With r2SCAN+rVV10, we obtain for Al1 Hg2 K1 S4 [I222] a hole effective mass along the c axis of 1.3 m_e, a hole effective mass along the b axis of 1.8 m_e and an effective mass of holes in the a direction of 2.5 m_e.
With r²SCAN, we obtain for Pd1 Se1 Si1 [Pca2₁] an effective mass of holes in the a direction of 0.29 m_e, a hole effective mass along the b axis of 0.39 m_e and a hole effective mass along the c axis of 0.57 m_e.
Calculations on Ga2 O9 V4 [C2/c] with r2SCAN+U yield a hole effective mass along the b axis of 4.8 m_e and a hole effective mass along the c axis of 50 m_e.
With r²SCAN, we obtain for ordered Mg₀.₅Zn₀.₅S [P-4m2] a basal-plane hole effective mass of 1.1 m_e and a hole effective mass along the c axis of 1.3 m_e.
With r2SCAN+rVV10, we obtain for Br2 F4 Rb2 Sn1 [I4/mmm] a basal-plane hole effective mass of 3.5 m_e and a hole effective mass along the c axis of 1.5 m_e.
Calculations on B2CS [I-42d] with r²SCAN yield a basal-plane hole effective mass of 0.37 m_e and a hole effective mass along the c axis of 0.36 m_e.
Calculations on Ca1 In1 Se4 Yb1 [Pnma] with r2SCAN+rVV10 yield a hole effective mass along the b axis of 2.6 m_e, a hole effective mass along the c axis of 2.6 m_e and an effective mass of holes in the a direction of 3.4 m_e.
Calculations on RaCr2(P2O7)2 [P-1] with r2SCAN+U yield an effective mass of holes in the a direction of 5.2 m_e, an effective hole mass 26° away from the [011] direction of 27 m_e and an effective hole mass 4° away from the [01−1] direction of 36 m_e.
With r2SCAN+U+rVV10, we obtain for KMnInBr4 [P21/m] a hole effective mass at 4° from the c* axis of 1.6 m_e, a hole effective mass along the b axis of 2.7 m_e and a hole effective mass at 4° from the a axis of 3.9 m_e.
With r²SCAN, we obtain for K3NpSi2O8 [C2/m] a hole effective mass along the b axis of 6.4 m_e and an effective mass of holes in the a direction of 17 m_e.
With r²SCAN, we obtain for Ba1 I1 La1 O6 [P312] a basal-plane hole effective mass of 1.6 m_e and a hole effective mass along the c axis of 3.1 m_e.
With r2SCAN+rVV10, we obtain for As1 O2 Tl1 [Cc] a hole effective mass at 29° from the c* axis of 2.4 m_e, an effective hole mass 11° away from the [10−1] direction of 3.2 m_e and a hole effective mass along the b axis of 3.3 m_e.